| Compound | Symmetry | Case | Method | Remark | Result |
|---|---|---|---|---|---|
| zincblende GaAs | #216 | rhenium-for-gallium substitution (ReGa), q = 0 | r2SCAN | such values missed their lab check, which had only other elements; one k-point can split like atoms by about 0.3 eV | mean initial-state Ga 2p binding energy shift of 11 atoms at 4.0 Å from the defect centre, relative to the pristine crystal -0.05 eV |
| CuAu-type In0.5Ga0.5As | - | vacancy-silicon pair (VIn–SiIn), -2 charge state, (001) monolayer superlattice of In and Ga planes approximating the largely random alloy | r2SCAN | such values missed their lab check, which had only other elements; one k-point can split like atoms by about 0.3 eV | mean initial-state Ga 2p binding energy shift of 2 atoms at 3.4 Å from the defect centre, relative to the pristine crystal -0.39 eV; mean initial-state Ga 2p binding energy shift of 2 atoms at 3.5 Å from the defect centre, relative to the pristine crystal -0.42 eV; mean initial-state In 3d binding energy shift of 2 atoms at 4.5 Å from the defect centre, relative to the pristine crystal -0.53 eV; mean initial-state Ga 2p binding energy shift of 4 atoms at 5.4 Å from the defect centre, relative to the pristine crystal -0.59 eV; initial-state In 3d core-level binding energy shift relative to the pristine crystal for an atom 6.0 Å from the defect center -0.50 eV |
| wurtzite GaN | - | sulfur-beryllium pair (SN–BeGa), q = 0 | r2SCAN | such values missed their lab check, which had only other elements | mean initial-state Ga 2p binding energy shift of 2 atoms at 2.8 Å from the defect centre, relative to the pristine crystal 0.41 eV; initial-state Ga 2p core-level binding energy shift relative to the pristine crystal for an atom 2.9 Å from the defect center 0.38 eV; mean initial-state Ga 2p binding energy shift of 4 atoms at 3.2 Å from the defect centre, relative to the pristine crystal -0.06 eV; mean initial-state Ga 2p binding energy shift of 2 atoms at 3.6 Å from the defect centre, relative to the pristine crystal -0.15 eV; mean initial-state Ga 2p binding energy shift of 2 atoms at 3.8 Å from the defect centre, relative to the pristine crystal -0.16 eV |
| beta-Ga2O3 | C2/m | Li on Ga's site next to S on O's site, charge 0, on the Ga site with 4 O at 1.84 to 1.87 Å and the O site with 3 Ga at 1.84 to 1.94 Å | r2SCAN | such values missed their lab check, which had only other elements | initial-state Ga 2p core-level binding energy shift relative to the pristine crystal for an atom 3.8 Å from the defect center 0.20 eV |